hexagonal WC (P-6m2), isotypic with WC, isotropic tensile stress state / r2SCAN (remark: not checked against measurements; in r2SCAN an instability sets in before the peak) / first-peak true stress of the perfect crystal under hydrostatic tensile loading 66.8 GPa / average engineering linear strain at the stress maximum 16 % / theoretical strength σ_th as a fraction of the triaxial elastic modulus 3B 0.055